First-principles data

gaseous SiCl3(Me-amd)⁺ (doublet, cation of: trichloro(N,N'-dimethylacetamidinato)silane) was studied in ωB97X-D3(BJ), where its E_ZPE equals 3.739 eV.

gaseous Ru(EtCp)Et⁺ (doublet, cation of: ethyl(ethylcyclopentadienyl)ruthenium) was studied in ωB97X-D3(BJ), where its E_ZPE equals 5.639 eV.

gaseous SrCp⁻ (singlet, anion of: (cyclopentadienyl)strontium) was studied in ωB97X-D3(BJ), where its E_ZPE equals 2.255 eV.

gaseous GaCl(NH2)⁻ (singlet, anion of: amidochlorogallium) was studied in ωB97X-D3(BJ), where its E_ZPE equals 0.668 eV, its minimum harmonic frequency ω_min equals 72 1/cm and its highest harmonic vibrational frequency equals 3668 1/cm.